First-principles data

Formula; Space group; Functional; Atomic volume [Å^3/atom]
CaPdAlSi2; I-4m2; MACE-MPA-0 (machine-learned potential); 18